When the etch step (*O)3Hf(OH) + HCl(g) → (*O)3HfCl + H2O(g) (HCl replacing OH; Hf in place of the reacting Si atom) on α-cristobalite SiO2(101) with 4.9 single silanols per nm² (1.63 nm² cell) is calculated with HSE06-D3(BJ)//r2SCAN+rVV10 (remark: the saddle covers only a later part of the step), the theoretical electronic band gap of the thin slab in the transition structure, with surface states included is 7.27 eV. When the etch step (*Si)2(*SiH)SiH + H(g) → (*Si)2SiH2 + *SiH• (H• breaking the Si-Si dimer bond; biaxially strained by -2%) on (100) silicon with a 2×1 dimer reconstruction and every dimer atom singly H-terminated (1.14 nm² cell) is calculated with HSE06-D3(BJ)//r2SCAN+rVV10 (remark: its k-points omit Γ, so the gap may be too wide), the theoretical E_g of the thin slab before reaction, surface states included is 2.11 eV, the E_HOMO − E_vac of the slab before reaction is -5.29 eV, the position of the slab's lowest empty level prior to reaction, with the vacuum level set to zero is -3.18 eV and the theoretical HOMO–LUMO gap of the thin slab with the reaction products adsorbed, including surface states is 1.67 eV.